| Crystal | Space group | Theory | Remark | Enthalpy of formation [eV per atom] |
|---|---|---|---|---|
| Co7AuIn4 | P-6m2 | DFT (PBEsol) | - | 0.3 |
| Y3ZrAs4 | Cmmm | optB86b-vdW | - | -1.5 |
| Ru2IrCo3Ni2 | Pmmm | PET-OMat-S (machine-learned potential) | - | 0.1 |
| Ni2Cu7Sn3 | P3m1 | TM | doubtful: it includes the strain energy of another functional's geometry | -0.1 |
| Pd2Sn | P63/mmc | DFT (r2SCAN) | - | -0.5 |
| Pt2PdNi3 | P3m1 | DFT (PBEsol) | - | 0.0 |
| PbCdF4 | P4/mmm | hybrid DFT (HSE06) | doubtful: it includes the strain energy of another functional's geometry | -2.3 |
| CsIrS2 | R3m | DFT (PBEsol) | - | -0.7 |